First-principles data

At the transition-state theory on r²SCAN+rVV10 level, the reaction Si-O + H2O → Si-OH + H-O of one molecule with one Si-O bond in Si2N2O in the amorphous state (one bond selected for low E_TS, r = 1.63 Å, θ(Si–O–Si) = 122°, nearest neighbors of attacked Si: 3 O and 1 N, of leaving O: 2 Si) (remark: not checked against measurements; a learned potential made the glass; may be several orders of magnitude too high; the attacked bond doesn't fully break; no tunnelling or back reaction) shows a log10 of the first-order rate constant in s⁻¹ at 25 °C for a molecule adjacent to the bond of 2.4 and a log10 of the reaction rate per bond in s⁻¹ at 25 °C, in equilibrium with the gas at 1 bar of 2.4.